Relaxed structures from a DFT study of interstitial F near the interface of amorphous HfO2 on amorphous InGaZn4O7

They can include metastable forms and reference structures, such as a clean host or a free molecule. Learned potentials proposed many of the starting structures, and made any amorphous part.

A periodic cell (FGa22Hf80In22O314Zn88, charge -1), relaxed in HSE06:
527
Lattice="11 11 0 -11 11 0 0 0 26.5684" pbc="T T T"
O 4.364 8.607 0.144
O -6.653 8.598 0.156
O 2.907 6.498 0.639
O -0.067 7.133 0.597
O -0.084 18.126 0.56
O 2.885 17.485 0.663
In 1.547 2.551 0.756
In 1.461 13.5 0.838
O -4.259 8.951 0.923
O 6.746 8.974 0.93
O -1.327 9.495 0.936
O -1.3 20.532 0.895
Zn 0.118 10.786 1.049
Zn 0.161 21.819 1.034
Zn -3.679 7.086 1.143
Zn -3.682 18.109 1.104
O -4.867 5.536 1.341
O -4.861 16.551 1.297
O 1.338 4.479 1.402
Zn 2.82 8.369 1.422
Zn -5.107 12.779 1.402
Zn 5.897 12.766 1.387
Zn -8.187 8.371 1.469
O 1.819 9.96 1.503
O -5.841 10.962 1.548
O 5.123 10.967 1.537
O 1.251 15.457 1.451
O -9.184 9.965 1.574
In -3.055 10.502 1.588
In 7.959 10.508 1.581
Zn 4.395 6.051 1.941
O -0.101 1.625 1.97
O -0.139 12.575 2.021
Zn 4.389 17.05 1.966
Zn -0.855 7.939 2.218
Zn -7.692 11.06 2.161
Zn 3.285 11.056 2.165
Zn -0.842 18.954 2.18
O -3.19 12.419 2.313
O 7.837 12.425 2.3
O -8.348 12.89 2.399
Zn -5.486 9.125 2.529
Zn 5.505 9.155 2.514
O 2.62 12.87 2.46
O -5.558 14.212 2.592
O 5.427 14.178 2.596
Ga -1.674 2.364 2.731
O -2.105 4.122 2.68
Zn -4.088 4.351 2.71
O -2.088 15.113 2.652
Zn -4.067 15.382 2.66
O -2.586 7.228 2.809
Ga -1.699 13.349 2.758
O -2.574 18.238 2.772
O -6.802 7.803 2.895
O 4.2 7.813 2.869
Zn 1.483 5.16 3.16
Zn 1.478 16.161 3.187
O 3.462 5.41 3.581
O -3.959 9.926 3.579
O 7.029 9.952 3.584
O 3.456 16.4 3.599
Zn 1.004 1.84 3.665
O 0.124 6.474 3.674
Zn 0.985 12.845 3.711
In -7.245 14.211 3.695
In 3.748 14.201 3.716
O 0.123 17.498 3.654
O -0.739 9.146 3.947
O -0.752 20.164 3.926
O -7.03 10.587 4.02
O 3.975 10.594 4.023
In -1.956 5.689 4.133
In -1.932 16.689 4.093
O 1.742 3.517 4.392
Zn 8.201 8.651 4.393
Zn -5.22 11.206 4.384
Zn 5.773 11.245 4.395
O 1.737 14.52 4.419
O -1.022 1.878 4.471
Zn -2.787 8.67 4.467
O -1.032 12.869 4.495
O -3.905 4.87 4.631
Ga 3.607 7.039 4.585
O 2.183 8.357 4.59
O -3.875 15.869 4.584
Ga 3.599 18.015 4.63
O 2.18 19.341 4.592
Zn -0.849 10.932 4.729
Zn 10.131 10.946 4.714
Ga 0.408 7.923 4.785
Ga 0.397 18.944 4.769
O -5.977 13.061 5.009
O -9.726 11.302 5.079
O 1.277 11.304 5.095
O 5.012 13.088 5.056
Ga -8.273 10.018 5.17
Ga 2.733 10.03 5.176
Zn -4.615 14.346 5.426
Zn 6.376 14.364 5.516
O -2.7 18.183 5.644
O -2.713 7.176 5.695
O -5.954 7.373 5.708
O 5.057 7.385 5.669
O -0.934 15.949 5.836
Zn 1.051 4.669 5.865
O -0.949 4.948 5.866
Zn 1.065 15.674 5.888
Zn -4.453 17.144 6.025
Zn -1.424 3.044 6.079
Zn -4.469 6.146 6.09
O -2.097 10.401 6.107
O 8.909 10.439 6.124
Zn -1.414 14.053 6.083
O 2.389 6.092 6.187
O 2.403 17.077 6.224
O -4.984 10.809 6.372
O 6.013 10.862 6.388
Ga 1.197 1.329 6.64
O 0.098 7.917 6.59
O 0.094 18.932 6.577
Zn 5.373 8.981 6.721
Zn -6.312 12.272 6.731
Ga 1.205 12.341 6.651
O -3.213 13.406 6.698
O 7.782 13.421 6.746
Zn -5.671 8.945 6.826
Zn 4.686 12.325 6.792
O -5.587 15.524 6.815
O 0.477 2.976 6.893
O -7.725 9.477 6.886
O 3.301 9.493 6.885
Ga -3.322 11.491 6.94
O 0.487 13.988 6.915
O 5.388 15.516 6.914
Ga 7.687 11.514 6.959
Zn 3.745 5.294 7.346
In -1.521 6.553 7.344
In -1.51 17.558 7.291
Zn -0.816 9.561 7.371
O -8.13 12.098 7.383
O 2.867 12.118 7.411
Zn -0.812 20.571 7.355
Zn 2.014 7.683 7.514
Zn 3.734 16.323 7.476
Zn 2.014 18.671 7.548
O 0.12 0.299 7.722
O 0.142 11.281 7.713
O -3.313 16.514 7.941
O -3.336 5.521 8.031
O 6.367 8.345 8.319
In -4.363 14.65 8.346
O -4.696 8.311 8.416
O -5.697 13.021 8.415
Ga -8.324 10.442 8.48
Ga 2.687 10.455 8.485
O 5.25 13.045 8.53
In 6.598 14.682 8.46
Zn 0.681 3.878 8.681
O 2.66 4.12 8.726
O -0.284 5.56 8.744
O 3.536 6.906 8.736
O -1.606 8.383 8.747
O -3.255 11.256 8.739
Zn 0.668 14.893 8.708
O -0.291 16.581 8.71
O -1.623 19.401 8.736
O 7.686 11.269 8.769
O 3.496 17.878 8.777
O 1.488 9.084 8.852
O 2.629 15.147 8.924
O 1.455 20.092 8.858
Zn -7.636 13.345 9.134
Zn 3.337 13.357 9.243
Zn 4.661 8.355 9.419
Ga 0.293 11.915 9.444
Ga 0.262 0.935 9.455
In -4.204 17.459 9.543
In -4.213 6.495 9.644
O -6.801 10.216 9.608
O 4.22 10.246 9.604
Zn 5.755 11.551 9.639
Zn -6.404 8.293 9.654
Zn -5.308 11.619 9.698
O -0.247 2.62 9.837
In -3.297 9.364 9.808
In 7.693 9.356 9.807
O -8.935 11.79 9.813
O 2.089 11.771 9.848
O -0.265 13.587 9.798
O -5.586 15.892 9.926
O 5.387 15.939 10.074
In 3.362 5.484 10.257
In -0.055 8.927 10.284
O -3.561 14.131 10.329
In -0.114 19.957 10.258
O -0.838 10.873 10.378
O 10.109 10.905 10.396
Zn -2.692 12.354 10.386
O 7.38 14.124 10.435
In 3.329 16.55 10.433
Ga -0.705 16.932 10.439
Ga -0.674 5.903 10.479
Zn 8.268 12.348 10.485
O 6.107 7.974 10.8
O -2.548 17.12 10.85
O -2.519 6.109 10.9
O -4.777 8.055 10.932
O -6.763 12.958 10.888
O 0.499 18.165 11.049
O 0.539 7.132 11.076
O -4.057 11.01 11.074
O 6.907 10.992 11.124
O 4.087 13.103 11.085
Zn -5.365 14.325 11.248
Zn 5.58 14.375 11.396
O -2.016 8.881 11.486
In -7.654 10.968 11.501
O -2.068 19.88 11.49
O -7.251 7.321 11.598
In 3.36 10.96 11.57
Zn -2.55 15.273 11.613
Zn -2.548 4.268 11.659
O -0.525 15.568 11.682
Zn -0.172 2.659 11.795
O 2.482 4.429 11.798
O -0.533 4.58 11.777
Zn -0.207 13.636 11.757
O 3.73 6.914 11.923
O 1.631 9.796 11.959
O -9.421 9.909 11.959
O 2.43 15.715 12.143
Zn 2.026 19.04 12.089
Zn 2.054 7.928 12.21
Zn -1.513 10.635 12.23
Zn 9.438 10.615 12.277
O -1.877 12.611 12.265
O 9.128 12.613 12.324
Zn -8.14 13.629 12.353
Zn 2.747 13.706 12.386
Zn -2.68 7.417 12.55
Ga 5.203 7.922 12.488
Zn -2.7 18.372 12.536
Ga -5.815 8.013 12.596
O 4.745 9.684 12.568
O -6.25 9.83 12.649
Zn -4.533 10.777 12.92
O 1.056 12.839 12.946
O 1.087 1.937 13.026
Zn 6.371 10.768 12.99
O -5.83 14.915 13.032
Zn 0.57 16.494 13.062
Zn 3.577 5.208 13.189
Zn 0.28 5.59 13.244
O 5.163 15.012 13.214
O -4.443 7.022 13.41
O 6.522 7.011 13.396
O -7.291 12.082 13.353
O 3.78 11.861 13.501
O -2.826 15.099 13.521
O -2.8 4.105 13.579
Zn 1.097 10.818 13.728
Zn -9.932 10.912 13.72
O 1.464 18.165 13.704
O 1.394 7.086 13.811
O -4.372 12.57 13.776
O 6.566 12.615 13.823
Ga -2.672 13.284 13.839
Zn 3.492 15.966 13.811
O -1.385 17.667 13.817
O -1.428 6.68 13.939
O -0.791 9.983 13.881
Ga 8.295 13.274 13.889
O -0.763 20.999 13.918
Zn -4.477 5.099 13.968
Zn -4.574 16.011 14.031
O -3.813 9.566 14.284
O 7.261 9.607 14.294
Zn -0.233 19.136 14.317
Zn -0.175 8.176 14.399
O 2.947 14.123 14.397
O -6.475 8.132 14.612
Zn -6.905 10.301 14.58
Hf -6.117 13.235 14.593
O -0.055 15.257 14.578
O 3.026 3.226 14.71
O -0.11 4.286 14.749
Zn 4.038 10.197 14.686
Hf 4.817 13.194 14.713
O 3.428 5.772 14.933
O 4.559 8.264 14.861
O 2.153 9.627 14.935
O -8.762 9.772 14.892
Hf 1.14 2.71 15.032
Hf 1.11 13.654 14.983
O -1.655 12.538 15.179
O 9.32 12.56 15.234
Hf -1.698 16.273 15.307
Hf -2.244 10.337 15.378
Hf 2.585 18.732 15.376
Hf -1.75 5.289 15.457
Hf -4.494 7.857 15.523
Hf 6.566 7.866 15.523
Hf 8.805 10.313 15.457
O 3.032 16.753 15.508
O -3.664 16.916 15.536
O -3.759 5.911 15.634
Hf 2.637 7.575 15.551
O 1.029 11.819 15.58
O -10.006 11.875 15.614
O -5.653 14.827 15.811
O -6.212 11.693 15.942
O -2.545 8.359 16.133
O 4.773 11.705 16.066
O 5.025 14.775 16.067
O 0.667 18.918 16.101
O -2.452 19.356 16.144
O 0.646 7.874 16.209
O -2.768 14.781 16.21
O -2.854 3.785 16.26
Hf 3.446 4.584 16.583
O -0.728 9.983 16.586
O 7.574 11.447 16.608
O -3.454 11.464 16.555
O -0.666 20.995 16.713
O 1.78 14.303 16.8
O 1.744 3.415 16.879
Hf 1.36 10.241 16.902
Hf -9.631 10.305 16.907
O -5.651 6.585 17.018
O 5.614 6.615 17.026
O -5.159 9.12 16.987
O 5.96 9.136 17.031
O -8.053 8.775 17.129
O -1.157 17.017 17.07
O -1.245 6.053 17.241
O 2.994 6.42 17.237
O 2.968 8.931 17.226
Hf -2.279 13.1 17.207
Hf 8.702 13.093 17.245
Hf 3.305 15.633 17.201
Hf -4.381 15.753 17.333
Hf -4.482 4.699 17.384
Hf -0.915 8.075 17.464
Hf -0.795 18.987 17.517
Hf -5.172 11.091 17.657
Hf 5.836 11.059 17.692
O -0.845 3.536 18.133
Hf 4.534 7.918 18.108
O 1.915 11.716 18.103
O -9.111 11.779 18.118
O -0.784 14.492 18.057
Hf -6.541 7.943 18.183
O -6.301 15.264 18.247
O -0.906 1.052 18.334
O -0.907 12.012 18.298
O -3.804 13.842 18.286
O 7.175 13.838 18.331
O 2.946 17.256 18.389
Hf 0.855 13.288 18.528
O 4.822 15.258 18.533
Hf 0.854 2.402 18.563
O 0.307 9.373 18.648
O 0.592 20.238 18.631
O -3.286 16.754 18.697
O -3.42 5.776 18.773
O 4.677 9.899 18.95
O -2.262 8.643 18.957
O -6.327 9.924 18.956
O -3.594 11.248 19.03
O -2.107 19.695 18.989
O 7.413 11.265 19.079
O -5.947 12.527 19.174
O 2.255 14.817 19.195
Hf -1.444 16.108 19.169
O 0.162 17.684 19.229
Hf -1.576 5.102 19.259
O 5.051 12.501 19.258
O 2.129 3.893 19.407
O 0.42 6.85 19.469
F 3.662 6.626 19.63
Hf -1.715 10.613 19.584
Hf 9.282 10.671 19.609
O 5.801 7.649 19.822
O -5.425 7.458 19.864
Hf -6.901 14.327 19.984
Hf 4.104 14.21 20.117
Hf 1.763 16.68 20.108
Hf -3.405 7.723 20.335
Hf -3.864 13.012 20.279
Hf 7.088 12.978 20.334
O -2.476 3.636 20.421
Hf 7.713 7.785 20.371
Hf 0.947 8.731 20.443
O -2.398 14.608 20.365
O 0.456 2.033 20.542
Hf 1.651 5.579 20.48
Hf -6.685 11.05 20.542
O 0.556 12.963 20.521
Hf 1.089 19.895 20.484
O 2.325 10.255 20.618
Hf 4.284 10.939 20.553
O -8.634 10.417 20.654
O 2.657 18.571 20.718
O -2.103 12.118 20.842
O -0.103 15.636 20.771
O -0.237 4.695 20.87
O 8.868 12.149 20.905
O -2.114 6.416 20.975
O -5.177 14.456 21.031
O -2.079 17.35 20.954
O -0.2 21.391 21.044
O -0.238 10.294 21.072
O -7.736 12.77 21.062
O 5.806 14.411 21.147
O 3.241 12.642 21.166
O 3.468 15.943 21.221
O 2.385 7.557 21.312
O -2.754 9.519 21.305
O 8.299 9.568 21.339
O 3.423 4.818 21.434
O -4.91 11.565 21.45
O 6.062 11.527 21.476
Hf -1.133 2.765 21.637
Hf 4.636 7.329 21.59
Hf -1.061 13.721 21.568
Hf -6.372 7.411 21.702
O 4.679 9.406 21.849
Hf 1.507 11.691 21.849
O -6.323 9.468 21.866
Hf -9.474 11.877 21.861
O -0.108 18.949 22.045
O -0.143 7.899 22.125
O -4.355 7.979 22.21
O 6.681 7.996 22.218
O 1.336 16.901 22.342
O 1.24 5.694 22.55
O 5.745 5.87 22.533
Hf -0.847 16.864 22.464
Hf -0.95 5.944 22.621
O -5.344 5.888 22.669
Hf -4.447 10.048 22.694
Hf 6.527 10.029 22.735
O -3.222 13.531 22.665
O 7.773 13.548 22.729
O 1.49 2.969 22.85
Hf -1.112 9.809 22.922
Hf 9.874 9.9 22.891
Hf -4.546 15.058 22.934
O -0.24 1.068 23.046
O -9.557 9.683 22.971
O 1.365 9.715 23.04
O -0.223 12.137 22.965
O 1.662 14.196 22.962
Hf 6.44 15.075 23.002
O -0.77 14.909 23.209
Hf 2.863 15.632 23.159
O -0.851 3.921 23.312
Hf 2.76 4.358 23.309
O 3.703 7.384 23.424
Hf 1.633 7.626 23.362
O 3.513 18.31 23.386
O -2.837 5.486 23.484
O -2.764 16.48 23.473
Hf 1.469 18.671 23.453
O -2.753 10.842 23.581
O 8.223 10.887 23.602
O -6.424 14.402 23.616
O -8.424 11.825 23.669
O 4.545 14.469 23.653
O -2.173 8.186 23.798
O 2.348 11.916 23.764
O -2.177 19.286 23.807
Hf -3.975 7.091 24.145
Hf 7.079 7.084 24.089
O -5.302 11.582 24.251
O 5.66 11.599 24.263
Hf 0.318 2.471 24.543
O -4.977 8.908 24.519
O 6.046 8.912 24.545
Hf 0.449 13.466 24.499
O -0.08 17.735 24.503
O -0.051 6.728 24.551
Hf -3.278 12.491 24.638
Hf 7.648 12.494 24.667
O 2.46 5.699 24.837
Hf -6.914 12.785 24.844
O -0.263 20.724 24.81
O -0.345 9.724 24.865
Hf -9.19 10.43 24.923
Hf 3.979 12.851 24.862
Zn -1.947 15.146 24.893
O 2.392 16.687 24.861
Zn -1.987 4.147 25.014
Hf 1.752 10.397 25
O -3.901 14.54 24.956
O 7.089 14.581 25.01
O -1.52 13.097 25.138
O -1.583 2.089 25.237
O 5.587 6.087 25.217
O 2.125 8.403 25.221
O 2.33 2.979 25.331
O -5.473 6.125 25.286
O 2.117 19.448 25.254
Hf 3.917 7.166 25.45
Hf 3.831 18.163 25.485
O 2.319 13.915 25.556
Hf -1.18 8.079 25.685
O -0.094 15.121 25.729
Hf -1.187 19.117 25.657
O -0.086 4.134 25.783
O -7.385 11.009 25.828
O 3.591 11.011 25.783
O -2.853 6.985 25.94
O -2.841 18.019 25.917
O 0.851 0.934 26.014
Hf -5.478 10.154 26.106
Hf 5.497 10.182 26.087
O 0.78 11.891 26.056
O -3.777 11.405 26.335
Zn -5.145 15.384 26.252
Zn 5.81 15.392 26.298
Hf 1.063 5.699 26.366
O 7.189 11.424 26.362
O -6.013 13.614 26.413
O 5.003 13.599 26.393
Hf 1.02 16.636 26.399
